First-principles data

- InGaZnO₄ (amorphous, low density, 5.53 g/cm³), Zn atom (bonded to 4 O at 1.96 to 2.03 Å), melt-quench model no. 5, without defects: DFT (r2SCAN) (remark: such values missed their lab check; a learned potential made the glass) quadrupole coupling C_Q of ⁶⁷Zn 14.4 MHz, field-gradient asymmetry η 0.53